First-principles data

| compound | space group | system | functional | remark | ΔH_f (E_F = E_VBM + E_g/2) [eV] |
|---|---|---|---|---|---|
| C₁₀H₁₄B₂CdCl₄N₂O₄ | P1̄, triclinic | F on the O site, Wyckoff 2i, x = 0.2, y = 0.2, z = 0.5, at equilibrium with the decomposition phases | r2SCAN+rVV10 with HSE06 band edges | further charges may be stable | 0.73 |